r2SCAN with HSE06 band edges run on Sr2ZnWO6 in P21/c, W on Zn's site (remark: further charges may be stable; The perfect crystal gains by a distortion that a defect or a carrier set off in another calculation, so it is probably unstable at 0 K, and these numbers are for the undistorted form) finished: emission linewidth at room temperature for hole capture by the +1 charge state = 0.53 eV
r2SCAN meta-GGA run on IrAuZn2 in Cmmm, Au-197 Mossbauer data finished: gold quadrupole splitting Δ = -2.70 mm/s, electric field gradient (EFG) Vzz at gold nuclei = -25.2 ×10²¹ V/m², quadrupole asymmetry parameter for gold = 0.26
HSE06 hybrid DFT run on marcasite-type FeSe2 in Pnnm, As_Se defect finished: acceptor level (0/-) above Ev = 0.74 eV, acceptor level (0/-) below Ec = 0.85 eV
r2SCAN with HSE06 band edges run on α-Ga4GeO8, O_i defect finished: double donor level (2+/+) above Ev = 0.45 eV
r2SCAN+rVV10 run on P6_3/mmc Zr2InN(0001)/Fd-3m Si(111) finished: interface dipole = 0.20 eV
r2SCAN+rVV10 run on P-62m TaN(10-10)/P6_3/mmc InSe(0001) finished: shortest interatomic distance across the interface = 2.60 angstrom, interface dipole = -0.44 eV
r2SCAN with HSE06 band edges run on LiScO2 in I41/amd, Cl on O's site, in the growth that favours it most (remark: further charges may be stable) finished: formation energy ΔEf with the Fermi level at the center of the bandgap = 0.47 eV
r2SCAN meta-GGA run on Rb2TiF6 in P6_3mc finished: rms vibrational amplitude of rubidium along a single axis at T = 298 K = 0.145 angstrom, rms vibrational amplitude of titanium along a single axis at T = 298 K = 0.120 angstrom, rms vibrational amplitude of fluorine along a single axis at T = 298 K = 0.163 angstrom
r2SCAN meta-GGA run on Sc2ZrFe in Cmcm finished: Curie–Weiss temperature = -3.1 K, maximum magnon propagation speed = 78 km s⁻¹
r2SCAN meta-GGA run on CaB4O6F2 in P-1, temp. 300 K finished: lattice thermal conductivity = 2.4 W m-1 K-1, isotopically pure κph = 2.5 W m-1 K-1, lattice thermal conductivity at a crystallite size of 100 nm = 2.2 W m-1 K-1, lattice contribution to the thermal diffusivity = 1.2 mm²/s, Cv-weighted anharmonic phonon linewidth as % of frequency = 2.5
r2SCAN meta-GGA run on ZrPt2Au in I4/mmm, Au-197 Mossbauer data finished: gold quadrupole splitting Δ = -1.78 mm/s, electric field gradient (EFG) Vzz at gold nuclei = -16.8 ×10²¹ V/m², quadrupole asymmetry parameter for gold = 0.00
r2SCAN meta-GGA run on ZrTi3Pd2 in P4mm finished: number of electrons per f.u. not assigned to any atom = 0.20